Computed values

| formula | space group | theory | result |
|---|---|---|---|
| monoclinic LaSrN2 | C2/m, #12 | r2SCAN meta-GGA | bulk/shear modulus ratio 1.41; longitudinal sound velocity 4.27 km/s; sound velocity vT (shear mode) 2.58 km/s; mean sound velocity vm 2.85 km/s; TD 314 K; minimal lattice thermal conductivity (k_min) 0.72 W/(m K) |
| Pd3InSb8 | R-3 | r2SCAN+rVV10 | Im ε_inter at ħω = 3 eV 17; Im ε_inter at ħω = 5 eV 5.3 |
| tetragonal Al8Pd4Ca | I4/mmm, #139 | r2SCAN meta-GGA | Im ε_inter at ħω = 3 eV 17; Im ε_inter at ħω = 5 eV 6.5 |
| monoclinic ScPm2Rb3Te6 | C2/m, #12 | r2SCAN+rVV10 | enthalpy of formation -1.59 eV per atom |
| monoclinic Rh7Zr3Si4 | C2/m, #12 | r2SCAN meta-GGA | CIELAB lightness 78; CIELAB a* 0.00; CIELAB b* 1; C*ab 1 |
| RhPt2 | Immm | r2SCAN meta-GGA | ratio of absorption cross-section to particle volume for a small sphere suspended in water at wavelengths of 400 to 700 nm 9.7 μm²/μm³; ratio of absorption cross-section to particle volume for a small sphere suspended in water at wavelengths of 700 to 1350 nm 2.1 μm²/μm³ |
| orthorhombic VSr2S4 | Pnma, #62 | r2SCAN meta-GGA | distance between the nearest vanadium and sulfur atoms 2.18 Å; distance between the nearest strontium and sulfur atoms 2.96 Å |
| Ca3PtGa3Sn2 | P-62m | r2SCAN meta-GGA | average Bader volume per Ca atom 14.0 Å3; average Bader volume per Pt atom 28.4 Å3; average Bader volume per Ga atom 20.5 Å3; average Bader volume per Sn atom 35.3 Å3 |
| tetragonal Ir5FeV4 | P4/mmm, #123 | r2SCAN meta-GGA | orbital-resolved DOS at EF for V 3d (eV⁻¹ per V atom) 1.02; orbital-resolved DOS at EF for Fe 3d (eV⁻¹ per Fe atom) 0.73; orbital-resolved DOS at EF for Ir 5d (eV⁻¹ per Ir atom) 0.41 |
| tetragonal MgSr2O2Cl2 | I4/mmm, #139 | r2SCAN meta-GGA | VB1–VB2 splitting 0.48 eV |
| monoclinic Zn12CoMg | C2/m, #12 | r2SCAN meta-GGA | worst-axis resistivity scaling figure of merit ρ0 × λ 16.6 ×10⁻¹⁶ Ω m² |
| orthorhombic Nb2Sr3Li6O11 | Pmma, #51 | r2SCAN shifted to the HSE06 gap | real part of the refractive index for E ∥ a at 589 nm 1.94; refractive index n along [010] at λ = 589 nm 1.91; index of refraction along c at a wavelength of 589 nm 1.95 |